Q: What does DD-RSH-CAM give for Ba on Si's site in diamond cubic Si [Fd-3m]?
A: The Ba–Si nearest-neighbour bond length for charge -2 is 3.04 Å and the distance of the Ba atom from the lattice site, charge -2 is 1.20 Å.

Q: What does one-shot HSE06 on r²SCAN+rVV10 orbitals and geometries give for a freestanding (111)-oriented HfO₂ thin film 5 cation layers thick, cut from the ferroelectric orthorhombic Pca2_1 phase (45 Å² surface cell with 1 O chemisorbed on each side in a peroxide configuration, polar along [001]) (remark: not checked against measurements; includes the effect of the field from its faces' net charge)?
A: The surface excess energy per unit area relative to the parent crystal and gaseous O₂ at 0 K, averaged over both sides is 1.473 J/m², the E_rel w.r.t. monoclinic P21/c bulk and O₂(g) at 0 K is 484.9 meV per cation and the ΔE per O added as peroxide (from bare film + O₂, ΔE < 0 favourable) is 0.327 eV.